First-principles data

According to PBEsol on r²SCAN+rVV10 geometries, the perovskite polymorph of BaTiO3 (R3m phase, (110) film, biaxial strain of 0%, a ≤ b in pseudocubic notation) (remark: this method missed its lab check) has an electronic contribution to the permittivity along a of 5.90, a high-frequency dielectric constant along b of 5.90 and an ε∞ along c of 5.91.
At the PBEsol level, TiO2:Ca,F (rutile, 1 Ca_Ti + 2 F_O in 16 f.u.) (most stable ordering identified (P1), optimized at zero stress, undistorted rutile axes labeled so that a ≤ b) (remark: the same calculation in PBEsol on the r2SCAN+rVV10 structure missed its lab check; the rutile cell can't hold a distortion that may lower it) shows an electronic contribution to the permittivity along a of 6.46, a high-frequency dielectric constant along b of 6.43 and an ε∞ along c of 7.61.
According to PBEsol on r²SCAN+rVV10 geometries, perovskite SrTiO3 with 1 Sr replaced by Ba in a supercell of 4 formula units ((110) film clamped to the lattice of SrRuO3, space group Pm, pseudocubic axes a ≤ b) (remark: this method missed its lab check; functionals give different space groups; for one orientation of the dopants) has an electronic contribution to the permittivity along a of 6.15, a high-frequency dielectric constant along b of 6.15 and an ε∞ along c of 6.30.
According to PBEsol, rutile TiO2 with 2 Sc for Ti and 1 O vacancy in 12 formula units (lowest arrangement found, stress-free, space group Pm, the ideal rutile cell's axes a ≤ b) (remark: the same calculation in PBEsol on the r2SCAN+rVV10 structure missed its lab check; the rutile cell can't hold a distortion that may lower it) has an electronic contribution to the permittivity along a of 6.16, a high-frequency dielectric constant along b of 6.16 and an ε∞ along c of 6.94.
According to PBEsol on r²SCAN+rVV10 geometries, GeO2 crystallized in the anatase phase (space group I41/amd, zero stress, ideal anatase axes with a ≤ b) (remark: this method missed its lab check) has an electronic contribution to the permittivity along a of 3.97, a high-frequency dielectric constant along b of 3.97 and an ε∞ along c of 4.02.
At the LDA level, cerium-alloyed rutile TiO2 containing 1 Ce in place of Ti per 8 formula units (stress-free, space group P1, the ideal rutile cell's axes a ≤ b) (remark: the same calculation in PBEsol on the r2SCAN+rVV10 structure missed its lab check) shows an electronic contribution to the permittivity along a of 6.91, a high-frequency dielectric constant along b of 6.92 and an ε∞ along c of 8.25.
At the PBEsol on r²SCAN+rVV10 geometries level, perovskite SrTiO3 with 1 Ti replaced by Hf in a supercell of 4 formula units ((110) layer biaxially strained by -2%, P1 space group, pseudocubic a axis no longer than b) (remark: this method missed its lab check; for one orientation of the dopants) shows an electronic contribution to the permittivity along a of 5.59, a high-frequency dielectric constant along b of 5.60 and an ε∞ along c of 5.70.
At the PBEsol on r²SCAN+rVV10 geometries level, perovskite BaSnO3 ((001) film at +1% biaxial strain, space group P4/mmm, pseudocubic axes a ≤ b) (remark: this method missed its lab check) shows an electronic contribution to the permittivity along a of 5.07, a high-frequency dielectric constant along b of 5.07 and an ε∞ along c of 5.03.
According to PBEsol on r²SCAN+rVV10 geometries, the anatase polymorph of TiO2 doped substitutionally with 1 Sc (for Ti) and interstitially with 1 H per 8 formula units (configuration: lowest energy found, stress: zero, space group: Cm, axes: ideal anatase with a ≤ b) (remark: this method missed its lab check) has an electronic contribution to the permittivity along a of 6.47, a high-frequency dielectric constant along b of 6.07 and an ε∞ along c of 5.82.
At the PBEsol level, TiO2 (anatase, 8 f.u.) with 1 of the Ti sites occupied by Zn and 1 of the O sites vacant (configuration: lowest energy found, stress: zero, space group: Cm, axes: ideal anatase with a ≤ b) (remark: the same calculation in PBEsol on the r2SCAN+rVV10 structure missed its lab check) shows an electronic contribution to the permittivity along a of 6.17, a high-frequency dielectric constant along b of 5.31 and an ε∞ along c of 5.64.
According to PBEsol on r²SCAN+rVV10 geometries, TiO2:Ta,N (rutile, 2 Ta_Ti + 2 N_O in 8 f.u.) (most stable ordering identified (P1), optimized at zero stress, undistorted rutile axes labeled so that a ≤ b) (remark: this method missed its lab check) has an electronic contribution to the permittivity along a of 7.55, a high-frequency dielectric constant along b of 7.55 and an ε∞ along c of 8.96.
According to PBEsol, rutile-type TiO2 with 1 Al and 1 Ta substituted on the Ti sublattice per 8-formula-unit cell (lowest-energy arrangement considered, (101) film with in-plane lattice parameters fixed to those of IrO2, SG P1, axes as in ideal rutile) (remark: the same calculation in PBEsol on the r2SCAN+rVV10 structure missed its lab check; for one orientation of the dopants) has an electronic contribution to the permittivity along a of 6.62, a high-frequency dielectric constant along b of 6.40 and an ε∞ along c of 7.49.
At the LDA level, rutile-type TiO2 with 2 Y and 1 Mo substituted on the Ti sublattice per 8-formula-unit cell (most stable configuration found, fully relaxed cell, orthorhombic Imm2, parent rutile axes with a ≤ b) (remark: the same calculation in PBEsol on the r2SCAN+rVV10 structure missed its lab check) shows an electronic contribution to the permittivity along a of 5.50, a high-frequency dielectric constant along b of 5.50 and an ε∞ along c of 6.09.
At the PBEsol level, Sr2ZrO4 in the Ruddlesden-Popper structure ((001) film coherently strained by +2% in plane, P42/ncm, undistorted RP cell frame with a ≤ b) (remark: the same calculation in PBEsol on the r2SCAN+rVV10 structure missed its lab check) shows an electronic contribution to the permittivity along a of 4.20, a high-frequency dielectric constant along b of 4.20 and an ε∞ along c of 4.13.
At the PBEsol on r²SCAN+rVV10 geometries level, a (100) superlattice of rutile TiO2 and GeO2 (5 and 1 cation planes in turn, stress-free, space group P2/m, the ideal rutile cell's axes) (remark: this method missed its lab check) shows an electronic contribution to the permittivity along a of 6.66, a high-frequency dielectric constant along b of 6.73 and an ε∞ along c of 8.19.
According to LDA, MgO in the rock-salt structure with Ba occupying 1 of the 16 Mg sites in the cell (stress-free, space group Im-3m, pseudocubic axes a ≤ b ≤ c) (remark: the same calculation in PBEsol on the r2SCAN+rVV10 structure missed its lab check) has an electronic contribution to the permittivity along a of 3.34, a high-frequency dielectric constant along b of 3.34 and an ε∞ along c of 3.34.